First-principles data

compound & space group & functional & remark & magnetic moment [μB per atom] \\
\hline
cubic ZrIr2 & Fd-3m & r2SCAN & - & 0.0 \\
orthorhombic Ba8Sr23TiO32 & Pmmm & PBE0 & the magnetic order is undecided & 0.0 \\
monoclinic WO(SO4)2 & P2_1/c & r2SCAN+rVV10 & - & 0.0 \\
rhombohedral TiSn(BO3)2 & R3 & r2SCAN & - & 0.0 \\
cubic GdCu6O8Cl & Fm-3m & r2SCAN+U & the magnetic order is undecided & 0.2 \\
monoclinic Y2Mo4O15 & P2_1/c & r2SCAN+U & - & 0.0 \\
monoclinic ZrTi4N6 & C2/m & PBEsol & - & 0.0 \\
orthorhombic TiNi2Cu & Pmmn & r2SCAN & - & 0.0 \\
CaMn3(P2O7)2 & P21/c & r2SCAN+U & the magnetic order is undecided & 0.2 \\
cubic PuRh3 & Pm-3m & r2SCAN & - & 0.0 \\
rhombohedral ordered ErGa0.5Al1.5 & R-3m & r2SCAN & 4f moments left out & 0.0 \\
MgHf2Ni9 & P4/mmm & r2SCAN & the magnetic order is undecided & 0.1 \\
Sc3CrO6 & R-3 & HSE06 & the magnetic order is undecided & 0.0 \\
orthorhombic V3Mo2O12 & Pbcn & r2SCAN & - & 0.2 \\
monoclinic Sm2HgO4 & C2/m & r2SCAN & 4f moments left out & 0.0 \\
triclinic Pb2P2O7 & P-1 & HSE06 & - & 0.0 \\
monoclinic Zr6Ga2C & P2_1/c & PBEsol & - & 0.0 \\
Cs2S2O6 & P63mc & r2SCAN+rVV10 & - & 0.0 \\
monoclinic RuSi15C16 & Cm & r2SCAN & - & 0.0 \\
tetragonal ZnAl2S4 & I-4 & r2SCAN & - & 0.0 \\
monoclinic YSb24As7S48 & Cm & r2SCAN+D4 & - & 0.0 \\
GaSiO3 & P43212 & r2SCAN & - & 0.0 \\
monoclinic CaPt2In3 & C2/m & r2SCAN & - & 0.0 \\
perovskite SrSnO3 & Pnma & HSE06 & - & 0.0 \\
K7Ca8Bi8MgCl48 & P1 & HSEsol & the magnetic order is undecided & 0.0 \\
orthorhombic HoFeC2 & Amm2 & r2SCAN & 4f moments left out & 0.0 \\
Ac3Rh2 & R-3c & r2SCAN & - & 0.0 \\
tetragonal BeZnSn2As4 & I-42m & HSE06 & - & 0.0 \\
orthorhombic Ge2ON2 & Cmc2_1 & r2SCAN & - & 0.0 \\
K2Zn3Se4 & Ibam & r2SCAN+rVV10 & - & 0.0 \\
tetragonal BaCu2O2 & I4_1/amd & PBEsol & - & 0.0 \\
triclinic Bi4O7 & P-1 & r2SCAN & - & 0.0 \\